{"formula": "B2KO6Ta(100) surface", "sg": "Pa-3", "xc": "r²SCAN", "ionization potential [eV]": 5.9}
{"formula": "N3OYZr3", "sg": "Pm-3m", "xc": "r²SCAN", "compression modulus [GPa]": 227}
{"formula": "Al3As5Ba3", "sg": "R-3c", "xc": "r2SCAN+rVV10", "D_calc [g/cm³]": 4.50, "formation energy with respect to competing phases [meV per atom]": -8, "cohesive energy (E_coh) [eV atom⁻¹]": 4.11, "observed": "density = 4.499 g/cm³ (rhombohedral, 200 K, from X-ray cell)"}
{"formula": "Al2Ge2O10Te", "sg": "P42/mnm", "xc": "r2SCAN+rVV10", "interband spacing to the next-higher band at the electron band edge [eV]": 0.72, "smallest energy separation to the next band among states near the valence band maximum [eV]": 0.00, "mh* along the lightest direction [m_0]": 1.34, "maximum eigenvalue of the hole effective-mass tensor [m_0]": 2.14, "absolute VBM offset between spin channels [eV]": 0.00, "splitting between the top two valence bands at the VBM [eV]": 0.25}
{"formula": "Ca4InLi2O8Tl", "sg": "I4mm", "case": "gap: HSE06, wavelength: 589, thickness: 500", "xc": "r2SCAN+rVV10", "calculated Kane parameter Ep for the transition across the lowest direct bandgap [eV]": 0.22}
{"formula": "HN5Th4", "sg": "P2/m", "xc": "r²SCAN", "D_calc [g/cm³]": 10.11, "formation energy with respect to competing phases [meV per atom]": 20, "cohesive energy (E_coh) [eV atom⁻¹]": 6.71}
{"formula": "La4O4S2Se", "sg": "Amm2", "xc": "r²SCAN", "E_f [eV atom⁻¹]": -3.1}
{"formula": "B2O4Zn", "sg": "R-3", "xc": "DD-r2SCANH with spin-orbit coupling", "Eg^dir − Eg (DD-r2SCANH) [eV]": 0.17}
{"formula": "NbPt3", "sg": "I4/mmm", "xc": "r2SCAN+rVV10", "magnetic moment [μ_B/atom]": 0.0}
{"formula": "O7V3", "sg": "P4/nmm", "xc": "r²SCAN", "shear modulus G [GPa]": 70, "elastic modulus (E) [GPa]": 185}
{"formula": "Mg2Sn5Te8(10-10) surface", "sg": "P-3m1", "xc": "r²SCAN", "surface energy γ [J m-2]": 0.2}
{"formula": "CuHfInSe3", "sg": "Cmcm", "xc": "r²SCAN", "compression modulus [GPa]": 39}
{"formula": "BaN2Ti", "sg": "P21/c", "xc": "r2SCAN+rVV10", "magnetic moment [μ_B/atom]": 0.0}
{"formula": "CaCsO4P(101) surface", "sg": "I-4", "xc": "r²SCAN", "surface energy γ [J m-2]": 0.4}
{"formula": "Ti3Cu2O", "sg": "P4132", "xc": "r²SCAN", "remark": "the magnetic order is undecided", "largest atomic magnetic moment [Bohr magnetons]": 0.43, "saturation magnetisation μ_0M_s [T]": 0.00, "absolute spin polarisation at the Fermi level [%]": 0.00, "E(lowest non-FM order) − E(FM) [meV per magnetic atom]": -4}
{"formula": "RbCuSi2", "sg": "Fd-3m", "case": "(100) surface", "xc": "r²SCAN", "surface energy γ [J m-2]": 0.4}
{"formula": "F15KTa2Zn2", "sg": "R-3c", "xc": "HSE06", "calculated Eg (direct) [eV]": 6.36, "calculated Eg^SOC [eV]": 6.19}
{"formula": "Be4Te5Zn", "sg": "I-4", "xc": "HSE06", "average volume per atom [Å³ per atom]": 24}
{"formula": "Al12Ba3S20(100) surface", "sg": "P21", "xc": "r²SCAN", "remark": "on (100), with the saddle 0.59 eV below the gas", "kinetic barrier to dissociative adsorption of NH3 gas with the r2SCAN meta-GGA [eV]": 0.00}
{"formula": "K2Li2Zn3S5", "sg": "I-4", "case": "P on S's site", "xc": "r2SCAN, against HSE06's band edges", "EC − ED [eV]": 3.19, "acceptor charge transition level referenced to the VBM [eV]": 1.43, "depth of the defect's deepest level from the nearer band edge [eV]": 1.43}
{"formula": "BeSb2Sr2(100) surface", "sg": "I-42d", "xc": "r2SCAN+rVV10", "ionization potential [eV]": 3.6}
{"formula": "LaGeTaO6", "sg": "P312", "xc": "r²SCAN", "magnetic moment [μ_B/atom]": 0.0}
{"formula": "Nb3Se6Tl5", "sg": "P31m", "xc": "r2SCAN+rVV10", "average volume per atom [Å³ per atom]": 26}
{"formula": "IrRh", "sg": "I41/amd", "xc": "r²SCAN", "magnetic moment [μ_B/atom]": 0.0}